Calculated properties

crystal & symmetry & functional & remark & magnetic moment [μ_B/atom] \\
\hline
SrBaC3 & P-1 & r²SCAN+rVV10 & - & 0.0 \\
CsMg2B5F20 & C2/m & r2SCAN & - & 0.0 \\
AgPt5P & P4/mmm & r2SCAN & - & 0.0 \\
Hf3TiGe7TcF32 & Cm & optB88-vdW & the magnetic order is undecided & 0.1 \\
Y3AsSe3 & Pm-3m & r2SCAN & - & 0.0 \\
Ba2TiO3(O2) & P212121 & r2SCAN & - & 0.0 \\
Ga16PdNi7S32 & C2/m & r²SCAN+rVV10 & the magnetic order is undecided & 0.1 \\
BaBiO3 & Pnnm & r2SCAN & - & 0.0 \\
hydrogen silsesquioxane & C2 & r²SCAN+D4 & - & 0.0 \\
Mg2LaSrO3F3 & Pmc21 & HSE06 & - & 0.0 \\
Nb12Ga3MnO35F & P1 & r2SCAN & the magnetic order is undecided & 0.1 \\
SrPbTi2O6 & I4mm & r2SCAN & - & 0.0 \\
FeNi5Ge3 & P63/mcm & r2SCAN & - & 0.3 \\
AlZnPbF7 & C2/c & r2SCAN & - & 0.0 \\
Ir2N & P63/mmc & r²SCAN+rVV10 & - & 0.0 \\
Sb2SiO5 & C2/c & r2SCAN & - & 0.0 \\
Pd5Cs12C10 & R-3 & r2SCAN & - & 0.0 \\
In2La4KN3 & R-3m & PBEsol & - & 0.0 \\
Ga37As34 & P3 & r²SCAN+rVV10 & - & 0.0 \\
Ga8Hg14CuAg8GdS32 & P-4 & r2SCAN & the magnetic order is undecided & 0.1 \\
Hf5Sn2C4 & P-3m1 & r2SCAN & - & 0.0 \\
hafnium pyroarsenate & Cc & r2SCAN & - & 0.0 \\
Cd4Hf3B4 & P-3m1 & r2SCAN & - & 0.0 \\
HfGeO4 & P21/c & r2SCAN & - & 0.0 \\